Computed values

Formula; Symmetry; System; Functional; Density of states within about 0.2 eV of the Fermi level [states/eV per atom]; Energy relative to the unstrained cell [meV/atom]; Uniaxial stress, positive in tension [GPa]
SrNi2Ge2; I4/mmm; +1% uniaxial strain along [001]; DFT (PBE); 0.638; 0.358; 0.611